{"compound": "hydrogen-terminated Si(001)-2×1 surface with SB steps in the rebonded configuration", "system": "reaction SiCl2(g) + H* → SiHCl2* (insertion in a surface bond) at a surface Si atom that is rebonded to a step, 4.73 nm² surface cell", "method": "RPBE//r2SCAN+rVV10", "remark": "not checked against measurements", "transition-state energy relative to the adsorbed state [eV]": 0.34, "energy of the transition state above the separated reactants [eV]": 0.54, "activation energy for the back reaction [eV]": 1.74, "energetic span of the reaction path (largest rise from any state to a later one) [eV]": 0.54}
{"compound": "gas-phase dissociative electron attachment e⁻ + SiCpH2 → SiCpH + H⁻", "method": "r2SCAN-D4//ωB97X-D3(BJ)", "remark": "not checked against measurements", "thermochemical threshold at 0 K [eV]": 1.67}
{"compound": "Si vacancy near the SiO₂/4H-SiC(0001) and (000-1) interfaces", "system": "depth 5.8 Å in 4H-SiC from interface 1, Si-face (0001) 4H-SiC/SiO₂, 4-fold C-coordinated site", "method": "HISS", "remark": "one site in one model; the same calculation in HSE06 missed its lab check", "U_eff (q = -2) [eV]": 0.71}
{"compound": "CF₃ on Mo(110)", "method": "r2SCAN+rVV10//rev-vdW-DF2", "remark": "the same calculation in rev-vdW-DF2 missed its lab check", "formation energy taking HF(g), CH₄(g) and H₂(g) as reference states [eV]": 1.81}
{"compound": "monoclinic Hf₀.₅Zr₀.₅O₂ (P21/c) (1̄11) surface", "system": "with water at a chemical potential of -1.5 eV from a free molecule's energy at 0 K, lowest termination found", "method": "r2SCAN+rVV10", "remark": "this method missed its lab check", "surface energy [J/m²]": 1.37}
{"compound": "amorphous indium gallium zinc oxide with an atomic ratio of In:Ga:Zn = 1:1:2", "system": "O atom (neighbours Ga at 1.84 Å (which has 4 O), Ga at 1.89 Å (5 O), Zn at 1.92 Å (5 O)), quenched structure 2, no defects", "method": "r2SCAN ΔSCF", "remark": "not checked against measurements; a learned potential made the glass", "ΔEB(O 1s) with respect to the pristine-film O average [eV]": 0.06}
{"compound": "wurtzite Al0.67Sc0.33N with As on 2.08% of the anion sites", "system": "stress-free, one quasi-random Al32Sc16N47As cell, single domain", "method": "LDA", "remark": "not checked against measurements", "stiffness coefficient C11 [GPa]": 302, "stiffness coefficient C12 [GPa]": 156, "stiffness coefficient C13 [GPa]": 134, "stiffness coefficient C33 [GPa]": 199, "stiffness coefficient C44 [GPa]": 97}
{"compound": "surface reaction NH₂NH_ads → NH₂_ads + NH_ads over Cu(111)", "method": "harmonic transition-state theory on optB88-vdW//rev-vdW-DF2", "remark": "the same calculation in rev-vdW-DF2 missed its lab check on barriers", "log10 k_fwd (s⁻¹) at 200 °C": 4.6, "log10 k_fwd (s⁻¹) at 300 °C": 6.3, "log10 k_fwd (s⁻¹) at 400 °C": 7.4, "log10 of the reverse rate constant in s⁻¹ at 300 °C, per site at unit coverages": -0.3}
{"compound": "amorphous InGaZnO₄ quenched at 270 K/ps", "system": "O atom (bonded to 2 Ga and 1 Zn; 3.99 Å from the defect) at interstitial H (charge +1; as a hydroxyl; nearest metals Zn at 2.4 Å, Zn at 2.5 Å, Ga at 2.6 Å, In at 2.8 Å and Zn at 2.8 Å)", "method": "HSE06 on r2SCAN geometries", "remark": "such values missed their lab check; a learned potential made the glass; includes a lasting rearrangement of the glass", "¹⁷O quadrupolar coupling constant C_Q [MHz]": 5.48}
{"compound": "the gas-phase dissociative electron attachment e⁻ + WOF4(AsH3) → WF4(AsH3)⁻ (as loosely held pieces) + O", "method": "r2SCAN-D4//ωB97X-D3(BJ)", "remark": "not checked against measurements", "thermochemical threshold at 0 K [eV]": 5.76}
{"compound": "monoclinic zirconia", "space_group": "P2₁/c", "system": "tantalum–carbon complex (Ta(Zr)–C(O)), charge -1, at a 4-fold site of O, C1 symmetry, local vibrational mode: the only one, mainly a stretch of Ta-C", "method": "r2SCAN", "remark": "its lab check passed, but had no case like this", "harmonic isotopic shift Δν relative to ¹²C on ¹³C labeling of the defect's C atom [cm⁻¹]": -28.0}
{"compound": "substrate-free HfO₂ film with a thickness of 6 cation layers, cut parallel to the (100) plane of the polar Pca21 crystal", "system": "polar axis c, 1×2 cell, bare, doped with 1 Si for Hf per 51 Å² cell, dopants in the outermost cation layer", "method": "r2SCAN on r2SCAN+rVV10 geometries", "remark": "the same calculation in r2SCAN+rVV10 missed its lab check; the doped film is only metastable; includes the doped film's leaving its phase with the dopants in the middle", "segregation energy E_seg with respect to the middle of the film (negative values favor segregation) [eV per Si]": -0.423}
{"compound": "Al/Ru-terminated (110) face of RuAl with one copper atom substituted at a top-layer aluminum site", "method": "r2SCAN+rVV10 on rescaled rev-vdW-DF2 geometries", "remark": "the same calculation in rev-vdW-DF2 missed its lab check on pure metals; the slab may have a lower magnetic state", "reaction energy ΔE for host + Cu(s) → Cu-substituted host + Al(s) [eV]": 2.21, "E_seg (vs. equivalent site 4.2 Å deep, negative when this site is preferred) [eV]": -0.14}
{"compound": "production of NCO⁻ plus MoF₅ by dissociative attachment of a free electron to vapor-phase MoF₅(NCO)", "method": "PBE0-D3(BJ)//ωB97X-D3(BJ)", "remark": "not checked against measurements", "thermochemical threshold at 0 K [eV]": -0.95}
{"compound": "fluorinated monoclinic HfO₂(1̄11) surface (18.3 F/nm²)", "system": "surface Hf atom (bonded to 3 O and 3 F, and to N of the adsorbate; 2.2 Å below the adsorbate-free surface's top heavy atom) beside intact adsorbed aniline, at a coverage of 0.76/nm²", "method": "PBEsol ΔSCF on r2SCAN+rVV10 geometries", "remark": "its lab check passed, but had no case like this; the surface is metastable, as it has a lower form; its calibration, in a metal, may not carry over; a bond of the surface opens; less sure, as electrons probably drifted into a level that the hole pulls down; less sure for a transition metal in a compound", "Hf 4f7/2 core-level binding energy (CLBE, from the surface's pre-adsorption vacuum level, aligned to one measured peak) [eV]": 23.89}
{"compound": "ruthenium (Ru)", "space_group": "P6₃/mmc", "system": "free-standing [101̄0] nanowire (d = 0.94 nm), 24 atoms/cell", "method": "PBEsol on rescaled r2SCAN geometries", "remark": "functionals differ widely on its moments", "electronic density of states at the Fermi energy, N(EF) [states/(eV atom)]": 1.77}